Crystal, Space group, System, Method, Remark, Result
Li2NiSi, P6_3/mmc, -, r²SCAN, -, bulk modulus 57 GPa
Hf3C2As, P63/mmc, -, r²SCAN, -, ΔH_f -1.13 eV per atom
ordered Ta0.5Nb0.5, Cmmm, (010) face, r²SCAN, -, surface energy σ 2.38 J/m^2
YCu, Pm-3m, -, r²SCAN, -, average formation energy E_f for a vacancy set 1.44 eV
Th5Ge4Se, Immm, -, r²SCAN+rVV10, -, net magnetization 0.00 μB per atom
La12Ni6Au, Im-3, -, r²SCAN, -, bulk modulus 42 GPa
SrV3O8, C2/m, -, HSE, the magnetic order is undecided, net magnetization 0.08 μB per atom
Rb2In2B2P4O16(OH)2, P-1, -, a fit to the RPA's screening (on r²SCAN's bands), -, screening parameter μ 1.41 Å⁻¹
Sc2GeTe4, Imma, -, HSE, -, calculated smallest direct gap 1.01 eV
Zr6Cu7Zn16, Fm-3m, (100) face, GGA-PBEsol, -, work function φ 4.02 eV
ordered Mg0.5Cd0.5Te0.75Se0.25, C2, -, a fit to the RPA's screening (on r²SCAN's bands), -, screening parameter μ 1.12 Å⁻¹
Lu6WBi2, P-62m, (21-30) surface, r²SCAN, -, surface energy σ 1.01 J/m^2